Simulation summary

According to TASK, N on O's site with added H near the interface of amorphous HfO2 on amorphous InGaZn4O7 (0.5 Å into the amorphous InGaZn4O7 from interface 1) (remark: one site in one model; a metastable level in HSE06; the glass itself may hold the carrier; the passivant doesn't stay bonded at the defect; the same calculation in HSE06 missed its lab check) has a transition level above valence band of amorphous InGaZn4O7 (+1/0) of 0.19 eV.
At the transition-state theory with Eckart tunneling on ωB97M-V//ωB97X-D3(BJ) level, the gas-phase abstraction WH2Cp2 + F → WHCp2 + HF (remark: not checked against measurements; in ωB97M-V at 300 °C it's limited by collisions, so only an upper bound; overstated, as the saddle lies below the reactants; strong spin-orbit coupling is left out) shows a log10 of the rate constant in cm³ molecule⁻¹ s⁻¹ (100 °C, high-pressure limit) of -9.3, a log10 of the rate constant in cm³ molecule⁻¹ s⁻¹ (200 °C, high-pressure limit) of -9.2, a log10 of the rate constant in cm³ molecule⁻¹ s⁻¹ (300 °C, high-pressure limit) of -9.2 and a log10 of the rate constant in cm³ molecule⁻¹ s⁻¹ (400 °C, high-pressure limit) of -9.2.
According to RPBE on rescaled r²SCAN geometries, I in an interstitial position in TiAl₃ (space group #139) (ground-state site, kick-out geometry with I on the Al site, I neighbors: 4 Ti and 8 Al, matrix Al shifted off-lattice, I source: HI, by-product: H₂) (remark: not checked against measurements; the lowest interstitial has a host atom off its site, which may take a high barrier to reach; a lower, broken-up form of the interstitial isn't counted) has a solution energy (without zero-point energy) of 5.21 eV and a solution energy (with zero-point energy from r2SCAN) of 5.23 eV.
At the ωB97M-V//r²SCAN+rVV10 level, the reaction O-H* + CoCp(CO)2 → O-Co(CO)2* + CpH (first ligand exchange) on hydroxylated α-Al2O3(0001), with 15.3 bridging OH per nm² (1.37 nm² cell) (remark: not checked against measurements; includes a rearrangement after desorption; other bonds change too) shows a desorption energy of the gaseous product of -1.09 eV.
According to HSE06 on r²SCAN geometries, cubic BN (F-43m) with a 6.25% Ge fraction on the B sublattice (5.3×10²¹ cm⁻³) (neutral dopants on a regular lattice, r2SCAN cell of the dopant-free crystal, SOC off) (remark: this method missed its lab check) has a computed change in the band gap on doping (between the host-like band edges) of -0.432 eV.
At the HISS level, an O antisite on the N site in Si₂N₂O (space group #36) (M_tot = 0 μ_B at q = +1, M_tot = 1 μ_B at q = 0) (remark: one charge is never the lowest (negative U); one vibration describes it poorly; such values missed their lab check) shows a Huang Rhys factor (charge +1, from the geometry of charge 0) of 50, an effective phonon energy (charge +1, along the +1/0 configuration coordinate) of 60 meV, an effective phonon energy (charge 0, along the +1/0 configuration coordinate) of 46 meV and an emission width at 0 K (hole capture at charge 0) of 0.65 eV.
According to PBEsol on HSE06 geometries, a S substitutional on O in HfZrO₄ (space group #7) (polar orthorhombic phase, Hf and Zr in alternate (001) planes, charge +1, spin 1/2, on the O site with 2 Hf and 1 Zr at a mean 2.11 Å, about C1 symmetry, nucleus: O with 2 Hf at 2.05 to 2.26 Å and 1 Zr at 2.17 Å, 2.74 Å from the atom with the most spin) (remark: this charge is never the stable one) has an isotropic ¹⁷O hyperfine coupling a of -20.4 MHz, an axial ¹⁷O hyperfine coupling b (A∥ = a + 2b) of -18.6 MHz, a quadrupole coupling eQVzz/h of ¹⁷O of 1.90 MHz and a net spin on the atom (in its Voronoi cell) of 0.123 electrons.
According to rev-vdW-DF2, the reaction SiCl* + H* → HCl* + Si* on Ni-terminated δ-Ni2Si(100) (axes b < a < c) precovered with 15.3 Si per nm² (in-plane cell area 1.05 nm²) (remark: this method missed its lab check on clean surfaces' barriers; the surface itself rearranges; the barrier may be too high, as the path starts above the reactants' lowest state) has an activation barrier from the separately adsorbed reactants of 1.75 eV.
At the r²SCAN+rVV10 level, the band of the C-C stretch of CH bonded to two C and Ru (the lower in wavenumber of 2 such; one mode per cell) at the reacting site after the step RuCp2 → Ru(C5H5)* + C5H5* on W(110) with no preadsorbed species (in-plane cell area of 1.1 nm²) (remark: not checked against measurements; the product may have lower forms) shows an infrared intensity (per cell, field normal to the surface) of 1.8 km/mol.
At the r²SCAN level, a Mn substitutional on In in ZB InAs (charge state -1, 5 unpaired electrons) (remark: the host's gap nearly or wholly closes in this functional) shows a stretching force constant between Mn and As (the 4 nearest As) of 4.3 eV/Å².
According to r²SCAN, Ru diffusion along the coincidence interface of Cu(111) with Ti(0001) (matched at 4:3 surface cells, rotated by 30°, Ti strained by -0.6% and -0.6%) (remark: this method missed its lab check; an idealized interface; metastable, as the host can rebuild around the defect) has an activation energy including any defect formation (along [-101]) of 1.59 eV and an activation energy including any defect formation (along [1-21]) of 1.59 eV.
According to rev-vdW-DF2 on r²SCAN+rVV10 geometries, one H2 molecule in non-crystalline Hf₂Si₂O₅N₂ (at one cell's bottleneck, in a ring of 1 Hf, 5 Si, 4 N and 2 O atoms, centred 1.98 Å from the nearest atom of the undisturbed glass, closest contact H to O 2.15 Å) (remark: not checked against measurements; a learned potential made the glass) has a barrier to permeation (highest point of the easiest path through the glass, relative to the free gas) of 0.96 eV and a barrier to diffusion (highest point of the easiest path through the glass, relative to the lowest site) of 0.93 eV.
According to RPBE//r²SCAN+rVV10, the etch step (*GeH)(*Si)2Si(OH) + HF(g) + H2O(g) → (*GeH)(*Si)2SiF + H2O(g) + H2O(g) (HF replacing OH, with H2O as the proton's relay) on (100)-oriented Si₀.₅Ge₀.₅ with every surface dimer passivated as Si–OH and Ge–H, on alternate sides of the dimer row (initial d(Si–O) = 1.66 Å, d(Si–Si) = 2.35 and 2.36 Å, d(Si–Ge) = 2.47 Å at the reacting Si, 1.66 Å bond cleaved, 1.22 nm² supercell) (remark: r2SCAN+rVV10 missed its lab check on barriers; one random arrangement of the alloy; the saddle covers only part of the step) has an activation barrier (from the adsorbed state) of 0.91 eV, a transition-state energy (relative to the separated reactants) of 0.32 eV, a reverse barrier (from the adsorbed products) of 0.83 eV and an overall barrier (largest rise from any state to a later one, desorption included) of 0.91 eV.
At the PBEsol on HSE06 geometries level, a Sc substitutional on Hf neighboring a C substitutional on O in monoclinic HfO₂ (space group #14) (net charge +2, electron spin 1/2, host O site with 3 bonds to Hf averaging 2.08 Å, symmetry close to C1) shows a net spin on all the C atoms of 0.48 electrons, a net spin on all the Hf atoms of 0.19 electrons, a net spin on all the O atoms of 0.32 electrons and a net spin on all the Sc atoms of 0.01 electrons.
At the r²SCAN level, one bromine atom introduced into the amorphous Ta₃₆Si₁₄N₅₀ structure (in one cell, at the highest saddle of the easiest endless path, with nearby atoms Si 2.30, Ta 2.48, N 2.53, Ta 2.60, N 2.63, Ta 2.70, Ta 3.01 Å away) (remark: a learned potential made the glass; no mode is imaginary here, as the unstable one also moves the host) shows a vibrational frequency of Br in the fixed host (lowest of three modes) of 112 cm⁻¹, a vibrational frequency of Br in the fixed host (middle of three modes) of 190 cm⁻¹ and a vibrational frequency of Br in the fixed host (highest of three modes) of 283 cm⁻¹.
At the PBEsol level, Be migration by the interstitial mechanism in BN (space group F-43m) (path: the lowest for long-range travel, charge +2) (remark: not checked against measurements) shows a migration barrier of 1.84 eV, a migration volume (positive if pressure raises the barrier) of 0.9 Å³, a slope of the migration barrier with tensile biaxial strain in the (001) plane of -35 meV/%, a slope of the migration barrier with tensile strain under uniaxial stress along [110] (minimum over orientations) of -51 meV/% and a slope of the migration barrier with tensile strain under uniaxial stress along [110] (maximum over orientations) of 16 meV/%.
At the HSE06 ΔSCF on r²SCAN geometries level, the nearest metal to an H on metal at an O vacancy holding one H (charge -1; with two electrons trapped on metals) in amorphous Ga₂O₃ (a-Ga₂O₃) (remark: not checked against measurements; a learned potential made the glass; some sites aren't minima in HSE06; some sites include a lasting rearrangement of the glass) shows a scatter (1σ) of the core-level Ga 2p binding-energy shift (over 24 sites where that is Ga) of 0.31 eV.
At the HSE06-D3(BJ)//r²SCAN+rVV10 with a CCSD(T) cluster correction level, the etch step (*N)Si(OH)3 + H2O(g) → *NH + Si(OH)4(g) (H2O breaking the last Si-N back bond; once the site has reacted with 2 H2O) on a-Si₃N₄ surface at coverages of 4.3 nm⁻² for NH₂ and 4.3 nm⁻² for NH (initial d(Si-O) = 1.62, 1.64, 1.64 Å and d(Si-N) = 1.75 Å at the reacting Si, 1.75 Å bond broken, cell area 1.16 nm²) (remark: r2SCAN+rVV10 missed its lab check on barriers; its edge-sharing tetrahedra may be unusually reactive; one patch of a glass that a learned potential made; one site of one small amorphous model; the surface is metastable, as it has a lower form) shows an activation barrier (from the adsorbed state) of 1.89 eV.
At the PBEsol level, perovskite SrTiO3 with 6 Ca for Sr and 6 Hf for Ti in 8 formula units (one quasi-random cell, stress-free, space group P1, pseudocubic axes a ≤ b ≤ c) (remark: the same calculation in r2SCAN+rVV10 missed its lab check; the perovskite cell's tilts and polarity may come from its cation order; the cell is polar, so this may be a frozen ferroelectric's response; omits the quantum motion that keeps real SrTiO3 non-polar) shows a soft-mode frequency along a of 68 cm-1, a soft-mode frequency along b of 184 cm-1, a soft-mode frequency along c of 182 cm-1, a soft-mode share of the ionic permittivity along a of 0.15, a soft-mode share of the ionic permittivity along b of 0.15 and a soft-mode share of the ionic permittivity along c of 0.07.
At the DD-r²SCAN level, the C–vacancy pair in diamond-cubic Ge (space group #227) (most stable geometry for each charge state) (remark: the spin is unsure) shows a lowest principal value of the elastic dipole (positive if it expands the crystal) (charge -1, Fermi level at the valence band top) of -18.8 eV, a middle principal value of the elastic dipole (positive if it expands the crystal) (charge -1, Fermi level at the valence band top) of -18.8 eV and a highest principal value of the elastic dipole (positive if it expands the crystal) (charge -1, Fermi level at the valence band top) of -4.7 eV.
According to HSE06, interstitial O near the interface of amorphous HfO2 on amorphous InGa3Zn2O8 (1.1 Å into the amorphous InGa3Zn2O8 from interface 1, bonded to 1 Hf + 1 O at charge +2, bonded to 1 Ga + 1 Hf + 1 In at charge -2) (remark: one site in one model; this method missed its lab check) has an isotropic O-17 hyperfine coupling of the atom with the most spin (charge state +2) of -45.3 MHz.
At the HISS level, an O dangling bond (backed by two Al) with added H near the interface of amorphous Al2O3 on monolayer MoS2 (1.2 Å into the amorphous Al2O3 from interface 1) (remark: one site in one model; includes a wider rearrangement of the stack; a lower structure may be missing; not checked against measurements) shows a binding energy (positive if bound) relative to a free H atom (charge 0 before and after) of 5.64 eV.
According to HSE06, interstitial H near the GeO₂/Ge(001) interface (7.7 Å from interface 2 into the Ge, 2×Ge bonds at Q = +1, 1×Ge bonds at Q = -1, E_F at Ge valence-band top, chemical potential from the isolated H₂ molecule) (remark: one site in one model; its depth differs with its charge; not checked against measurements) has a formation energy (charge -1) of 1.93 eV.
According to DD-PBE0 on HSE06 geometries, B at a substitutional site neighboring B at a substitutional site in cubic diamond (C) (charge -1, spin 1/2, about D3d symmetry, nucleus: C with 4 C at 1.53 to 1.55 Å, 2.44 Å from the atom with the most spin, mean of 6 alike) has an isotropic ¹³C hyperfine coupling a of 18.2 MHz, an axial ¹³C hyperfine coupling b (A∥ = a + 2b) of 3.90 MHz and a net spin on the atom (in its Voronoi cell) of 0.028 electrons.